With PBE, we obtain for FeSnSe<sub>2</sub> in P-3m1 a largest atomic magnetic moment of 2.71 μB, a magnetisation μ<sub>0M</sub> of 0.00 T and a magnetic energy difference ΔE = E<sub>other</sub> − E<sub>FM</sub> (lowest-energy other order) of -192 meV per magnetic atom.
With r²SCAN+U, we obtain for NaMn<sub>2</sub>Cl<sub>6</sub> in C2/m a largest atomic magnetic moment of 4.17 μB, a magnetisation μ<sub>0M</sub> of 0.49 T and a magnetic energy difference ΔE = E<sub>other</sub> − E<sub>FM</sub> (lowest-energy other order) of 4 meV per magnetic atom.